Simulation summary

At the DFT (PBEsol) level, orthorhombic Ba1 O6 Pb1 Zr2 (space group Pmm2) (-2% biaxial strain in the (001) plane) shows an average volume per atom of 14 Å^3/atom.